{"compound": "TiZrHfN₃", "space_group": "No. 44", "system": "substitutional C impurity at the N site (site 1 of 3), x_C = 16.7%", "method": "r²SCAN", "near-Fermi-level density of states (DOS, window half-width ≈ 0.4 eV) [states/eV per atom]": 0.320}
{"compound": "HfCeN₂", "space_group": "No. 123", "system": "(1 1 0) surface, 7.1 Å slab", "method": "PBEsol", "γ_surf [J/m2]": 1.00}
{"compound": "Fe₂As (diiron arsenide)", "space_group": "No. 129", "system": "substitutional Pt impurity at the Fe site (12-fold site), 1/16 substitution", "method": "vdW-DF-cx", "near-Fermi-level density of states (DOS, window half-width ≈ 0.4 eV) [states/eV per atom]": 0.934, "near-E_F spin polarization [%]": -25.44, "total spin moment m_s of the cell [μB]": 35.43, "largest atomic spin magnetic moment [μB]": 2.691}
{"compound": "AlIn₂PAs₂", "space_group": "No. 8", "system": "neutral Al-on-P antisite, supercell of 36 atoms", "method": "PBE", "mean outward NN displacement Δr around the defect [angstrom]": 0.106, "maximum host-atom displacement [angstrom]": 0.238}
{"compound": "B2 nickel monoaluminide", "system": "(1 1 0) surface, 12.2 Å slab", "method": "PBE", "near-Fermi-level density of states (DOS, window half-width ≈ 0.2 eV) [states/eV per atom]": 0.479}
{"compound": "Pd (palladium)", "space_group": "No. 225", "system": "(1 1 0) surface, 12.3 Å slab", "method": "PBEsol", "γ_surf [J/m2]": 1.99, "measured": "Pd (fcc, Fm-3m): mean surface energy 2.1 J/m²"}
{"compound": "Hf8C5", "space_group": "R-3m", "system": "Zr substituting for Hf (3-fold site), 12.5% Zr", "method": "r²SCAN", "near-Fermi-level density of states (DOS, window half-width ≈ 0.4 eV) [states/eV per atom]": 0.387}
{"compound": "TiCl₃ (titanium trichloride)", "system": "substitutional Fe impurity at the Ti site in a sheet, 1/8 substitution", "method": "PBE", "cell length a [angstrom]": 6.113, "height difference Δz between the highest and lowest atoms [angstrom]": 2.822, "average distance from the dopant site to its 6 nearest neighbors [angstrom]": 2.452, "areal strain based on area per atom [%]": 0.783}
{"compound": "Ag₂ScNaP₂", "space_group": "No. 189", "method": "PBE", "heat of formation [eV atom⁻¹]": -0.56}
{"compound": "V₄GeS₈", "space_group": "No. 119", "system": "neutral vacancy on the S sublattice (4-fold site), vs. pure elements, 26 atoms/cell", "method": "PBE", "E_form [eV]": 1.61}
{"compound": "TaVC₂", "space_group": "No. 166", "method": "PBE", "near-Fermi-level density of states (DOS, window half-width ≈ 0.2 eV) [states/eV per atom]": 0.413, "Fermi velocity averaged over the Fermi surface [10⁵ m/s]": 4.857}
{"compound": "Ge₈S₄Te₃Se", "space_group": "No. 8", "method": "rev-vdW-DF2", "volume [Å³/atom]": 24.1}